Computed values

- rhombohedral ordered GeTe₀.₇₅Se₀.₂₅ (R3m): PET-OMAD-S (machine-learned potential) second-order elastic constant C44 40.14 GPa, highest zone-center phonon frequency of the computed cell 155.7 cm-1, energy relative to the composition-weighted average of GeTe and GeSe in their R3m forms 12.80 meV/atom, ν_VRH 0.240, aggregate compressional wave velocity V_P 3.472 km/s, transverse acoustic velocity v_T in polycrystalline form 2.030 km/s
- NaLiTaNbO6 (R3): PBE highest zone-center phonon frequency of the computed cell 890.5 cm-1, energy relative to the composition-weighted average of NaLiNb₂O₆ and NaLiTa₂O₆ in their R3 forms 2.149 meV/atom
- AgSe (F-43m), (110) surface, 10.5 Å film: PBEsol N(E) within ~0.2 eV of E_F 0.937 states/eV per atom
- Mg3ZnSe3S (Amm2): PBEsol highest zone-center phonon frequency of the computed cell 326.0 cm-1
- rock-salt yttrium mononitride(1 1 0) (Fm3̄m), 15.6 Å slab: vdW-DF-C09 (remark: doubtful: it includes the strain energy of another functional's geometry) E_surf 2.65 J/m2
- rhombohedral CrNaSe₂ (R3̄m), vanadium incorporated on the Cr sublattice, sublattice concentration 1/7: PBE net magnetic moment of the simulation cell (spin only) 20 μ_B, highest spin moment of any atom 3.016 μ_B
- tetragonal Al₂CuRh (P4/mmm): PBE N(E) within ~0.2 eV of E_F 0.297 states/eV per atom, average Fermi velocity 7.125 10⁵ m/s
- pyrite-type CdSe₂(0 0 1), 10.1 Å slab: PBE0@PBE computed smallest direct gap 2.311 eV
- nevskite (bismuth monoselenide) (P3̄m1), Pb incorporated on the Bi sublattice (site 2 of 3), sublattice concentration 1/18: PBE+D3(BJ) (remark: doubtful: the moment doesn't fit the electron count, so bands are partly filled on this k-mesh) net magnetic moment of the simulation cell (spin only) 0.501 μ_B, highest spin moment of any atom 0.035 μ_B
- GeCrTe₃, isolated sheet: PBE a 6.911 Å, thickness t measured between outermost atomic centres 3.460 Å
- monoclinic Zn₂Mg₂SiGeS₈ (C2/m): PBEsol E_form -0.72 eV per atom
- monoclinic Al₂GaInN₄(0 1 0) (Cm), 8.1 Å slab: PBE+D3(BJ) ionization energy 5.47 eV
- monoclinic BiSb₃Te₆ (Cm), neutral Te-site vacancy (site 6 of 6), 30-atom supercell: PBE+D3(BJ) average displacement of first-nearest-neighbor atoms away from the defect site -0.153 Å, largest displacement of a host atom 0.331 Å
- orthorhombic NiIrGe₂ (Pmn2₁): PW91 (remark: doubtful: it includes the strain energy of another functional's geometry) E_form -0.24 eV per atom
- orthorhombic YLu₂N₃(0 1 0) (Immm), 4.8 Å slab: r²SCAN E_surf 1.21 J/m2
- Ta2Nb2CN3 (P3m1), (11-20) surface, 6.0 Å film: PBE workfunction 4.20 eV